Within MACE-MPA-0 (machine-learned potential), GaZn2AlNi3 (space group C2/m, #12) is found to have a vt (polycrystal) of 2.635 km/s and a θD from the mean sound velocity of 369.3 K.

Within r2SCAN meta-GGA, the (11-20) surface of RuPt (space group R-3m) (8.1 Å film) is found to have a mean nearest-neighbour (NN) spacing of 2.605 angstrom, a film thickness measured between the outermost atomic centers of 6.778 angstrom and a shortest interatomic distance d_min of 2.558 angstrom.

the W2VGeSi5 (110) surface (space group I4mm, #107) (6.8 Å slab) was studied in r2SCAN meta-GGA, where its γ_surf equals 2.24 J/m2.

A Ce-for-vanadium substitution in V2Sr3O8 (space group R-3m, #166) (sublattice concentration 1/4) was studied in r2SCAN meta-GGA (remark: doubtful), where its total magnetization of the cell equals 0.125 μB and its maximum atom-resolved spin moment equals 0.033 μB.

Within HSE06 hybrid DFT, the Ce2N2Se (11-20) surface (space group P-3m1, #164) (5.8 Å slab) is found to have a computed band gap of 2.07 eV.

Within optB88-vdW, the IrTiGe (11-20) surface (space group P-6m2, #187) (8.5 Å slab) (remark: doubtful: it includes the strain energy of another functional's geometry) is found to have a γ_surf of 2.11 J/m2.

Within BEEF-vdW, Nb substituting for Hf in HfSb (space group P213) (1 in 16) (remark: doubtful: it includes the strain energy of another functional's geometry) is found to have a substitution energy of 0.63 eV.

A neutral O vacancy (site 3 of 6) in Cd3B2O6 (space group P-1) (44-atom cell) was studied in DD-r²SCANH, where its computed largest energy gap near the Fermi level equals 3.526 eV and its computed electronic gap between occupied and empty levels equals 3.526 eV.

The (010) surface of SnGe3 (space group Imm2) (6.8 Å film, hydrogen-capped) was studied in DFT (PBEsol), where its mean density of states in a window of roughly ±0.2 eV centred on EF equals 0.030 states/eV per atom.

Within r2SCAN meta-GGA, a (101) film of Sc3PdGa2 (about 9 Å thick ({310} on the underlying cubic axes)) is found to have a work function Φ of 3.64 eV.

Within HSE06 hybrid DFT, WFePt2 (space group I4/mmm) is found to have a computed band gap of 0.00 eV.

the CoFe3Mn3 (11-20) surface (space group R3m, #160) (4.9 Å slab) was studied in PET-OMat-S (machine-learned potential) (remark: not the ground state), where its γ_surf equals 2.67 J/m2.

The (11-20) surface of FrScSe2 (space group P63/mmc) (10.0 Å film) was studied in HSE06 hybrid DFT, where its computed band gap equals 2.38 eV.

Within DFT-LDA, the InNa5O4 (010) surface (space group Pmmn, #59) (15.2 Å slab) is found to have a conduction band minimum below the vacuum level of 2.52 eV.

Mg2ZrTiN4 (space group P2/m) was studied in r²SCAN0, where its computed largest energy gap near the Fermi level equals 2.511 eV and its computed electronic gap between occupied and empty levels equals 2.511 eV.

Sc3Co2In4 (space group P-6) was studied in r2SCAN meta-GGA, where its a-axis length equals 7.704 angstrom and its c equals 3.349 angstrom.